First-principles data

a photovoltaic cell's simulation (drift-diffusion, with HSE06's gap and AMSET on r²SCAN's bands) run on Ca2MgZnAs2Cl2 (space group R3m) finished: PCE under a 450 nm laser = 51.0 %, PV cell fill factor under monochromatic laser light at 450 nm = 87 %, Jsc/Pin (450 nm laser) = 358 mA/W, open-circuit voltage (VOC) at a laser wavelength of 450 nm = 1.64 V